First-principles data

Within DFT-PBEsol, the copper chromium aluminum selenide CuCr₄AlSe₈ (space group F-43m) (under uniaxial strain of -2% in the [110] direction) is found to have a maximum local spin moment of 2.750 μ_B, an E(ε) − E(0) of 2.420 meV atom⁻¹ and a stress along the uniaxial loading direction (positive for tension) of -1.853 GPa.
Within rSCAN, intermetallic Mg₃Pt₂In₂ (space group R-3m) (remark: doubtful: it includes the strain energy of another functional's geometry) is found to have a formation enthalpy of -0.65 eV/atom.